First-principles data

ωB97M-V/SMD//B3LYP-D4 predicts that the second transition state in the aqueous cleavage of the Si-C bond of Si(OSiH3)3-CH3 (a cluster model of a low-k organosilicate) by NH2O⁻ (3 further explicit waters, etchant at 1 mol/L, associative path; at this point: Si-O forms) has a Si-C WBO (bond to leaving group) of 0.72, a q_IAO(central Si) of 1.72 e, a q_IAO(leaving C) of -0.91 e and a Si-O Wiberg bond order (forming bond) of 0.19. r²SCAN-D4//ωB97X-D3(BJ) predicts that gas-phase negative ion formation via e⁻ + ReOF5 → ReF5⁻ + O (remark: not checked against measurements) has an E_th (thermochemical, 0 K) of 2.57 eV. r²SCAN predicts that an O atom (neighbours Zn at 1.90 Å (which has 4 O), Zn at 1.92 Å (4 O), Zn at 1.97 Å (4 O), Zn at 2.05 Å (4 O)) in amorphous In-Ga-Zn oxide (In:Ga:Zn = 1:1:2) (defect-free, quenched sample 5) (remark: not checked against measurements; a learned potential made the glass) has an initial-state contribution to the O 1s binding energy shift from the average over O atoms in the defect-free film of 0.05 eV. HSE06 ΔSCF on r²SCAN+rVV10 geometries gives a Mg atom (bonded to 6 C, and to 2 O of the surface) of intact adsorbed MgCp2 on a-InGaZnO4 functionalized with OH at 6.9 groups/nm² (coverage 0.86 per nm²) (remark: not checked against measurements; one small patch, and a learned potential made the glass; the surface is metastable, as it has a lower form; partly dissociated, with a bond stretched by over 18%; a bond of the surface opens) a core-level Mg 2p3/2 binding-energy shift (relative to Mg bonded to 10 C in gaseous MgCp2) of -1.24 eV. ωB97X-D3(BJ) gives the gas-phase reaction HfCpCl3 + cyclo[NHSiH2NHSiH2] → Hf(NHSiH2NHSiH2(cyclo[CHCHCHCHCH]))Cl3 (second reactant: a molecular model of a silazane ring of two Si; surface modeled: silicon nitride) (remark: the new group bends back onto the metal, which a surface may not allow) a Hf–C distance in the product (broken bond) of 5.26 Å, a MBO of the broken Hf–C bond in the product of 0.00, a Hf-N distance in the product (new bond) of 2.04 Å, a Mayer bond order between the newly bonded Hf and N atoms in the product of 1.06, a Si-C distance in the product (new bond) of 1.90 Å and a Mayer bond order between the newly bonded Si and C atoms in the product of 0.92. transition-state theory on r²SCAN+rVV10 gives (diethylamino)trimethylsilane adsorbed on pristine Cu(111) (0.88 nm² cell) an activation energy of non-dissociative desorption at 250 °C (Arrhenius) of 0.85 eV, a log10 of the prefactor of molecular desorption in s⁻¹ at 250 °C of 17.6, a decadic logarithm of the molecular desorption rate constant in s⁻¹ at 150 °C of 7.4, a decadic logarithm of the molecular desorption rate constant in s⁻¹ at 250 °C of 9.4, a decadic logarithm of the molecular desorption rate constant in s⁻¹ at 350 °C of 10.7 and a decadic logarithm of the molecular desorption rate constant in s⁻¹ at 450 °C of 11.6. r²SCAN+rVV10 predicts that a t-HfO2 (101) slab in vacuum (P42/nmc, 6 cation layers) (indexed on a 3.6 × 3.6 × 5.2 Å cell, bare, doped with 2 Lu for Hf and 1 O vacancy per 45 Å² cell, dopants in the second cation layer) (remark: not checked against measurements; the doped film is only metastable) has an effective coordination number averaged over Lu sites of 7.45, an average length of the bonds formed by lutetium of 2.271 Å, an average net Bader charge per Lu atom of 2.15 e, a closest Lu···Lu contact distance of 3.60 Å, a d_min(Lu–V_O) of 4.05 Å and an avg. bond-vector change (far from dopants) of 0.02 Å. HSE06 gives tetragonal ZrO2:Y,Mo (P42/nmc, 12.5% Y and 6.25% Mo relative to all cations) (stress-free, one quasi-random Zr26Y4Mo2O64 cell) (remark: the same calculation in r2SCAN+rVV10 missed its lab check; the tetragonal cell is distorted, and is tetragonal only on average) a mean static k value at fixed strain of 35.3, a smallest principal component of the clamped static dielectric tensor of 23.2, a median principal value of the static relative permittivity tensor, constant strain of 37.3 and a largest principal static relative permittivity ε^S of 45.4. B3LYP-D4/C-PCM predicts that HO2⁻-mediated Ge–H bond oxidation of the SiGe model cluster Ge(SiH3)2(OH)–H in aqueous solution (3 further explicit waters, etchant at 1 mol/L, multistep oxidation) (remark: this method missed its lab check; ωB97M-V's barriers for Ge and SiGe are far above those from measured etch rates) has a free energy difference at 25 °C between the two points that fix the ωB97M-V barrier (upper minus lower) of 105.1 kJ/mol. r²SCAN predicts that S trapped at a vacancy in Rh in Fm-3m (S next to 8 Rh) (remark: not checked against measurements) has a binding energy of interstitial sulfur to the vacancy excluding ZPE (positive for attraction) of 2.72 eV and an E_b of interstitial S to the vacancy (with ZPE, E_b > 0 for attraction) of 2.78 eV. RPBE//rev-vdW-DF2 predicts that the reaction Ir(EtCp)(chd)* → Ir(EtCp)* + chd* on Ir(111) precovered with 1.2 (EtCp) per nm² (1.61 nm² cell, chd: 1,3-cyclohexadiene) (remark: the clean surface's value is doubtful; it binds differently on the clean surface) has a ΔΔE_TS (covered − clean, each vs. gas phase) of 3.17 eV. ωB97M-V//ωB97X-D3(BJ) gives the gas-phase reaction CH3OO⁻ → O2⁻ + CH3 (parent molecule: methylperoxyl radical) (remark: not checked against measurements) an energy change on dissociation at 0 K of 1.99 eV. HSE06 ΔSCF predicts that an O atom (bonded to 2 Si at 1.61 to 1.71 Å with an angle of 130°; 2.7 Å from the defect's centre; 1.4 Å into the amorphous SiO2 from the interface) at interstitial H (charge -1; at the interface) in a stack of SiO2-capped Si0.75Ge0.25(110) pseudomorphically strained to silicon (remark: atoms' shifts narrowly missed their lab check; one small model of the interface) has a ΔBE (O 1s, same atom, with defect minus without) of -0.79 eV. rev-vdW-DF2 predicts that Re on Ti's site in free-standing monolayer TiS3 (remark: depends on the cell's size; a lower bound, as the guest's own compounds aren't counted; not checked against measurements) has a neutral defect formation energy under Ti-rich conditions, with μ_Re referenced to hcp Re of 3.55 eV and a neutral defect formation energy under S-rich conditions, with μ_Re referenced to hcp Re of -0.61 eV. r²SCAN+rVV10 predicts that wurtzite ZnO doped with 16.7% Mg on the cation sites ((0001) film at +2% biaxial strain, one quasi-random Zn40Mg8O48 cell) has an average Born dynamical charge of Zn transverse to the c axis of 2.08 e, a Z*_33(Zn), mean, with axis 3 along c of 2.09 e, an average Born dynamical charge of Mg transverse to the c axis of 1.90 e, a Z*_33(Mg), mean, with axis 3 along c of 2.01 e, an average Born dynamical charge of O transverse to the c axis of -2.05 e and a Z*_33(O), mean, with axis 3 along c of -2.08 e. scalar-relativistic CCSD(T) predicts that a neutral Ni atom interacting with a neutral Se atom in vacuum (lowest electronic state found, head-on collision, by centre-of-mass energy) (remark: not checked against measurements; less sure, as one determinant describes the pair poorly) has a minimum approach distance at an energy of 1 eV of 1.630 Å. PBE0-D3(BJ) on r²SCAN+rVV10 geometries predicts that the reaction Si-O + HF → Si-F + H-O of one molecule with one Si-O bond in CH2-bridged OSG (SiCOH) with CH2 at 25% of the bridging sites (modeled as Si32C16O48H32) (lowest found in a search over such bonds) (remark: the same calculation in r2SCAN+rVV10 missed its lab check on reaction energies; the glass is a bond-switching model) has a reaction energy ΔE referenced to the isolated molecule and the bare glass, negative if favorable of -0.49 eV. LAK on r²SCAN geometries gives SiGe (space group F-43m) doped with N to 1.5×10²¹ cm⁻³ (6.25% substitution of Si) (ordered alloy, periodic array of neutral dopants, at the undoped r2SCAN lattice, no spin-orbit coupling) (remark: not checked against measurements; one dopant per cell can't show mixed charge states) a ratio of free-carrier concentration in the host bands to dopant concentration of 0.00. RPBE ΔSCF on r²SCAN+rVV10 geometries gives a C atom (bonded to 3 C and Ru; one of 3 alike) of intact adsorbed (2,4-dimethylpentadienyl)(ethylcyclopentadienyl)ruthenium on (2×2)-O_hcp/Ru(0001) at θ_O = 0.25 (coverage 0.99 per nm²) (remark: its lab check passed, but had no case like this) a C 1s core-electron binding energy (CEBE) from E_F on a scale anchored to one measured line of 285.28 eV. HSE06 predicts that a Ni dopant on a La site (Ni_La) in hexagonal lanthanum oxide (in its lowest form at each charge) (remark: not checked against measurements) has an acceptor ionization energy (0/1−) of 1.68 eV, a pressure coefficient of ε(0/-1) − E_V of 8 meV/GPa and a pressure coefficient of the (0/-1) transition level relative to the conduction band, as depth below the CBM of -2 meV/GPa. r²SCAN+rVV10 predicts that N/Mo(100) with 10.1 N atoms nm⁻² adsorbed on the originally clean surface (0.79 nm² cell) (remark: a rebuilt layer, which a real surface needn't reach; from a provisional projection; r2SCAN+rVV10's magnetism here may be an artefact) has an average back-bond ICOHP to Mo before surface modification (bonds that stay intact, surface Mo that receives 1 added N) of -2.10 eV and an average back-bond ICOHP to Mo after surface modification (unbroken bonds, surface Mo with 1 added N) of -1.70 eV. r²SCAN predicts that a F interstitial (F_i) in polar orthorhombic hafnium oxide in No. 29 has a Bader charge on F for defect charge state q = +1 of -0.78 e and a Bader charge on F for defect charge state q = -1 of -0.80 e. HSE06-D3(BJ)//r²SCAN+rVV10 predicts that the reaction Zr* + 4 F* + CH3OH(g) → Zr vacancy + ZrF3(OCH3)(g) + HF(g) at a top Zr atom (originally bonded to 6 F) on β-ZrF4(100) slab (1.54 nm² cell) (remark: r2SCAN+rVV10 missed its lab check on which materials etch) has an overall ΔE per removed atom of 3.42 eV. DD-PBE0 on HSE06 geometries predicts that a Cl substitutional (Cl_C) in cubic diamond (carbon) (charge -2, spin 1/2, about Cs symmetry, nucleus: C with 4 C at 1.53 to 1.55 Å, 2.35 Å from the atom with the most spin) has an isotropic ¹³C hyperfine coupling constant of 16.4 MHz, a dipolar ¹³C hyperfine coupling constant T (A∥ = a_iso + 2T) of 1.20 MHz and a spin density integrated over the atom's Voronoi cell of 0.015 electrons.